Computed values

We ran PBEsol on r²SCAN+rVV10 geometries on RP-phase Sr4Ti3O10 with 4 Pb_Sr per 2 f.u. (lowest-energy ordering found, stress-free, space group P1, RP reference cell with a ≤ b) (remark: not checked against measurements; its symmetry isn't settled) and found that its mean Born effective charge of Ti along a is 6.70 e, its mean Born effective charge of Ti along b is 5.91 e, its mean Born effective charge of Ti along c is 6.75 e, its mean Born effective charge of O along a is -3.28 e, its mean Born effective charge of O along b is -2.88 e and its mean Born effective charge of O along c is -3.24 e. When a SrTiO3/CaTiO3 superlattice (perovskite structure, (001) orientation) (1/3 SL, zero-stress cell, space group 26 (Pmc2₁), pseudocubic frame, a ≤ b) is calculated with PBEsol on r²SCAN+rVV10 geometries (remark: not checked against measurements), the mean Born effective charge of Ti along a is 6.87 e, the mean Born effective charge of Ti along b is 6.87 e, the mean Born effective charge of Ti along c is 6.99 e, the mean Born effective charge of O along a is -3.12 e, the mean Born effective charge of O along b is -3.12 e and the mean Born effective charge of O along c is -3.15 e.